| Crystal | Symmetry | Theory | Result |
|---|---|---|---|
| trigonal PdCoSrO6 | P-31m | GGA-PBEsol | volume 12.9 Å³ per atom |
| monoclinic Al3CuAg4 | P2/m | HSE | lowest optical phonon at the zone centre (negative if imaginary) 55.87 cm⁻¹ |
| monoclinic ZnAu6Mn | C2/m | r²SCAN | net moment 0.54 μB per atom |
| monoclinic Ga2SSe2 | Cc | TPSSh | calculated smallest direct gap 2.439 eV |